Calculated properties

hydrogenated a-SiC containing 42 atom % H (Si$_{40}$C$_{44}$H$_{60}$ supercell), one NH3 molecule, lowest-energy interstitial site of one cell, centre 2.15 Å from the nearest pristine host atom, shortest nonbonded contact H···H 1.98 Å; r²SCAN on r²SCAN+rVV10 geometries (remark: not checked against measurements; the glass is a bond-switching model); solution energy E$_{sol}$ (gas-phase reference, negative = bound) 0.23 eV
borophosphosilicate glass with three B and two P to 14 Si (modelled as Si28B6P4O75), one NO molecule, at one cell's lowest site, centred 2.76 Å from the nearest atom of the undisturbed glass, closest contact N to O 2.68 Å; PBE0-D3(BJ) on r²SCAN+rVV10 geometries (remark: not checked against measurements; the glass is a bond-switching model; the search can miss sites where the gas takes an electron or reacts); solution energy E$_{sol}$ (gas-phase reference, negative = bound) -0.24 eV
an extra Al atom in hydrogenated amorphous silicon nitride (SiN:H) with 20% H, charge 0, mean over cells' lowest sites; r²SCAN+rVV10 on r²SCAN geometries (remark: not checked against measurements; the glass is a bond-switching model; an electronic state is unsure; charge or spin leaves the guest in some cells; the guest binds to a flaw of the glass in some cells); E$_{sol}$ vs. bulk Al 0.02 eV; E$_{sol}$ (ref. free Al atom) -3.71 eV
one Sr interstitial in FSG (SiOF) with 7% F, charge state q = +1, electron chemical potential at midgap, average over the cells' most stable sites; DD-PBE0 on r²SCAN geometries (remark: not checked against measurements; the glass is a bond-switching model); E$_{sol}$ (ref. free Sr atom) -2.90 eV
dimolybdenum carbide (Mo$_2$C) (Pbcn), substitutional Cu impurity at the Mo site; PBEsol on r²SCAN geometries (remark: not checked against measurements); Cu impurity formation energy, referenced to bulk Cu and bulk Mo 1.81 eV
extra Ru atom in H-free amorphous silicon oxycarbide with 9% C, charge state q = +1, electron chemical potential at midgap, average over the cells' most stable sites; r2SCAN meta-GGA (remark: not checked against measurements; the glass is a bond-switching model); E$_{sol}$ vs. bulk Ru 4.27 eV; E$_{sol}$ (ref. free Ru atom) -2.00 eV
copper dialuminide (CuAl$_2$) (I4/mcm), N interstitial, lowest-energy site, N coordinated by 4 Al, relative to gas-phase N$_2$; PBEsol on rescaled r²SCAN geometries (remark: not checked against measurements); solution energy E$_{sol}$ excluding zero-point energy -1.29 eV; ZPE-corrected solution energy (ZPE from r2SCAN) -1.25 eV
NiAl (Pm-3m), O trapped at a vacancy of Al, O next to 4 Al and 1 Ni, one Ni atom moved from its own site to a site of Al, including the vacancy's formation, O taken from O2 gas, removed Al referred to the pure element; RPBE on rescaled r²SCAN geometries (remark: not checked against measurements); solution energy E$_{sol}$ excluding zero-point energy 0.47 eV; ZPE-corrected solution energy (ZPE from r2SCAN) 0.48 eV
titanium mononitride (TiN) (Fm-3m), substitutional Zn impurity at the N site, Δμ$_i$ ≤ 0 and vacancy E$_f$ ≥ 0 as the only bounds on the rich limits, no limits from other compounds; RPBE on r²SCAN geometries (remark: not checked against measurements); solution energy of Zn under Ti-rich conditions, relative to bulk Zn 4.36 eV; solution energy of Zn under N-rich conditions, relative to bulk Zn 6.12 eV
interstitial Al atom in porous organosilicate glass (SiCOH) with two methyls per three Si atoms, charge state q = +1, electron chemical potential at midgap, average over the cells' most stable sites; r²SCAN+rVV10 on r²SCAN geometries (remark: not checked against measurements; the glass is a bond-switching model); E$_{sol}$ vs. bulk Al 0.77 eV; E$_{sol}$ (ref. free Al atom) -2.97 eV
phosphosilicate glass with one P to eight Si (modelled as Si32P4O74), one triplet O2 molecule, at one cell's lowest site, centred 2.97 Å from the nearest atom of the undisturbed glass, closest contact O to O 2.89 Å; r²SCAN on r²SCAN+rVV10 geometries (remark: not checked against measurements; the glass is a bond-switching model; the search can miss sites where the gas takes an electron or reacts); solution energy E$_{sol}$ (gas-phase reference, negative = bound) -0.06 eV
one additional Zn atom in a densified amorphous SiO$_2$ network, charge state q = +2, electron chemical potential at midgap, average over the cells' most stable sites; DD-PBE0 on r²SCAN geometries (remark: not checked against measurements; the glass is a bond-switching model); E$_{sol}$ (ref. free Zn atom) -0.05 eV
interstitial Cu in amorphous Ni$_{50}$Ta$_{50}$, largest-void insertion with ionic relaxation, mean of the per-site values; RPBE on r²SCAN geometries (remark: not checked against measurements; a learned potential made the glass); E$_{sol}$ vs. bulk Cu 0.66 eV
sp²-bonded amorphous BN with a single Al interstitial, charge state q = +1, electron chemical potential at midgap, average over the cells' most stable sites; DD-PBE0 on r²SCAN geometries (remark: not checked against measurements; the glass is a bond-switching model); E$_{sol}$ (ref. free Al atom) -7.00 eV
pentatitanium trisilicide (Ti$_5$Si$_3$) (P6$_3$/mcm), Co interstitial; optB86b-vdW on r²SCAN geometries (remark: not checked against measurements); impurity formation energy of Co with μ_Co = E$_{bulk}$(Co) 0.31 eV
an extra Cu atom in amorphous SiBCN with 8% H, charge -1, Fermi level at mid-gap, mean over cells' lowest sites; DD-PBE0 on r²SCAN geometries (remark: not checked against measurements; the glass is a bond-switching model; the guest binds to a flaw of the glass in some cells; the glass settled further in some cells); E$_{sol}$ (ref. free Cu atom) -2.85 eV